{"compound": "the reaction Ru(acac)3* → Ru(CH3C(O)CHC(CH2)O)(acac)2* + H* on Ru(0001) precovered with 5.0 O per nm²", "system": "1.59 nm² cell, acac: acetylacetonate", "method": "rev-vdW-DF2", "C-H distance in the transition state (breaking bond) [Å]": 1.47, "magnitude of the transition state's imaginary frequency (rigid slab) [cm-1]": 814, "net Bader charge on the adsorbate in the transition state [e]": -0.81, "zero-point correction to the forward barrier [eV]": -0.09}